Computed values

At the WC level, SrCd2Sb2 (space group P-3m1) shows a density of states N(E) averaged over approximately EF ± 0.2 eV of 0.035 states/eV per atom. According to DFT-HSE06, ordered K0.5Na0.5Mg0.5Cd0.5Bi (space group Pmm2) has a calculated minimum direct band gap of 0.183 eV. According to MACE-MPA-0 (machine-learned potential), InAl5As3Bi3 (space group P3m1) has a G_Hill of 19.06 GPa, a Young's modulus E in the Hill approximation of 50.70 GPa, a C11 of 75.09 GPa, a C12 of 34.97 GPa, a C13 of 34.46 GPa and a C33 of 91.25 GPa. According to r²SCAN+rVV10+SOC, C5H10N2NiO8 (space group P-1) has a magnetic moment per atom of 0.08 μ_B/atom. According to DFT-PBEsol, CoMo2Ni3GeSi5 (space group P4mm) has a density of states N(E) averaged over approximately EF ± 0.4 eV of 0.556 states/eV per atom, a spin polarization ratio near the Fermi energy of -6.97 % and a maximum spin magnetic moment on a single atom of 0.268 μ_B. At the DFT-r2SCAN level, CdZn2Se3 (space group P3m1) shows a heat of formation of -0.79 eV atom⁻¹. At the PET-OMat-S (machine-learned potential) level, EuCa6 (space group R-3) shows a C11 of 29.05 GPa, a C12 of 10.20 GPa, a C13 of 5.13 GPa, a C33 of 34.45 GPa and a C44 of 4.27 GPa. At the DFT-PBEsol level, SnReS4 (space group C2/m) shows a calculated energy band gap of 0.00 eV. At the DFT (LDA) level, GeBi4STe6 (space group P-3m1) shows a directionally averaged hole effective mass (harmonic mean) of 0.170 m_e. According to DFT-PBEsol, GdIn4 (space group P2_1/m) has an atomic volume of 24.5 Å3/atom. At the rVV10 level, ordered MgZr0.5Hf0.5N2 (space group P2/m) (remark: doubtful) shows an average electron effective mass of 0.36 m_e. At the vdW-DF-cx level, V5Mn4Cu (space group P4/mmm) shows a calculated energy band gap of 0.00 eV. According to rev-vdW-DF2, CoPSe4 (space group C2/m) has an atomic volume of 19.8 Å3/atom. At the DFT-HSE06 level, Au4AgGa (space group Cmmm) shows an atomic volume of 17.3 Å3/atom. According to DFT-r2SCAN, Ta7Ru (space group Im-3m) has a density of states N(E) averaged over approximately EF ± 0.2 eV of 1.064 states/eV per atom, a G_Hill of 50.51 GPa, a Young's modulus E in the Hill approximation of 140.5 GPa, a C11 of 297.1 GPa, a C12 of 173.8 GPa and a C44 of 44.19 GPa. According to SevenNet-l3i5 (machine-learned potential), VPtSe3Te (space group Cm) (remark: doubtful: it includes the strain energy of another functional's geometry) has a heat of formation of -0.46 eV atom⁻¹. At the DFT-r2SCAN level, LaBi (space group P4/mmm) (at 6 GPa) shows a density of states N(E) averaged over approximately EF ± 0.2 eV of 0.375 states/eV per atom. According to DFT-r2SCAN, La3Mg4Y (space group P4/mmm) (at the lattice parameters of Sr3Mg4Y) has a C33 of 31.42 GPa, a C44 of 26.16 GPa and a Poisson's ratio νH in the Hill approximation of 0.228. According to PBEsol+D3, CsLiGeF6 (space group P312) has a minimum optical phonon frequency ω_min at the Γ point (imaginary modes negative) of 48.57 cm^-1. At the DFT-HSE06 level, PbGeAs2O8 (space group C2/m) (at the lattice parameters of BaGeAs2O8) shows a calculated energy band gap of 4.85 eV. At the mBEEF level, HfTiW2C3 (space group Cm) shows a density of states N(E) averaged over approximately EF ± 0.2 eV of 0.357 states/eV per atom. At the vdW-DF-C09 level, Mo3PbO8 (space group Immm) shows a magnetic moment per atom of 0.18 μ_B/atom. At the HSE06+BSE level, alpha-AgGaO2 (biaxially strained by +2.25% in the (0001) plane) shows a n_BSE(589 nm) of 2.503. According to HSE06+D3(BJ), C22H12S2 (space group P2_1) (applied [010]–[100] shear of +3%) (remark: doubtful: the cells may differ in a second way, such as a distortion that only some of them made, so their differences needn't come from the stated change) has an average electron effective mass of 1.42 m_e.